Calculated properties

Compound  Space group  System  Functional  Remark  Result
Ru₅Nb₃Ti₂  #123  +4.5% shear deformation between [001] and [110]  PET-MAD-S 1.6 (machine-learned potential)  -  energy difference ΔE with respect to the unstrained lattice 6.754 meV/atom; shear stress τ 3.104 GPa
orthorhombic nickel germanide  -  +2.25% shear deformation between [010] and [100]  PET-OMAD-S (machine-learned potential)  -  energy difference ΔE with respect to the unstrained lattice 2.256 meV/atom; shear stress τ 2.468 GPa
KAgO2  Pmmm  -3% biaxial strain in the (001) plane  SCAN  -  energy difference ΔE with respect to the unstrained lattice 13.36 meV/atom; average in-plane stress (tensile positive) -4.591 GPa
C₇H₄Cl₂O  #4  (001) biaxial strain, ε_∥ = +3%, ε_⊥ = 0  rVV10  -  energy difference ΔE with respect to the unstrained lattice 1.989 meV/atom; average in-plane stress (tensile positive) 0.774 GPa
Al₄In₂P₃Sb₃  #156  (0001)-plane biaxial strain: -1%  PET-MAD-S 1.6 (machine-learned potential)  -  energy difference ΔE with respect to the unstrained lattice 1.995 meV/atom; average in-plane stress (tensile positive) -1.223 GPa
Bi₂Se  #164  +0.75% shear deformation between [11-20] and [1-100]  rev-vdW-DF2  -  energy difference ΔE with respect to the unstrained lattice 0.148 meV/atom; shear stress τ 0.199 GPa
AlInAs₂  #156  (11-20)-plane biaxial strain: -1%  DFT (PBEsol)  -  energy difference ΔE with respect to the unstrained lattice 1.968 meV/atom; average in-plane stress (tensile positive) -1.224 GPa
4H-Ge  P63/mmc  +4.5% shear strain between [0001] and [11-20]  optB88-vdW  -  energy difference ΔE with respect to the unstrained lattice 5.438 meV/atom; shear stress τ 1.617 GPa
hexagonal tungsten carbide  -  +3% axial strain along [11-20] at fixed cross-section  PET-OMat-S (machine-learned potential)  -  energy difference ΔE with respect to the unstrained lattice 18.99 meV/atom; uniaxial stress σ (positive in tension) 18.66 GPa
Ag2HgGeSe4  Pmn21  +2% biaxial strain in the (001) plane, other dimensions held  N12  -  energy difference ΔE with respect to the unstrained lattice 5.941 meV/atom; average in-plane stress (tensile positive) 1.877 GPa
PbGe₂Si₅  #25  ε_[001] = +2.4%, uniaxial  DFT (PBEsol)  -  energy difference ΔE with respect to the unstrained lattice 3.699 meV/atom; uniaxial stress σ (positive in tension) 2.290 GPa
B₂SbAs  #8  +3% axial strain along [100] at fixed cross-section  hybrid DFT (HSE06)  doubtful: two programs disagree under PBEsol  energy difference ΔE with respect to the unstrained lattice 11.94 meV/atom
Cs2PdF3Br  Amm2  -2.25% biaxial strain in the (001) plane  DFT (PBEsol)  -  energy difference ΔE with respect to the unstrained lattice 3.252 meV/atom; average in-plane stress (tensile positive) -0.903 GPa
Mg₃P₂O₈  #64  (001)-plane biaxial strain: -1%  PET-MAD-S 1.6 (machine-learned potential)  -  energy difference ΔE with respect to the unstrained lattice 1.551 meV/atom; average in-plane stress (tensile positive) -2.593 GPa
CaEuFe4Si4  Cmmm  -2% biaxial strain in the (010) plane  MACE-MPA-0 (machine-learned potential)  -  energy difference ΔE with respect to the unstrained lattice 6.597 meV/atom; average in-plane stress (tensile positive) -3.320 GPa
ZrTiO₄ (zirconium titanate)  #4  +2.25% shear deformation between [010] and [001]  DFT (r2SCAN)  -  energy difference ΔE with respect to the unstrained lattice 1.415 meV/atom; shear stress τ 1.933 GPa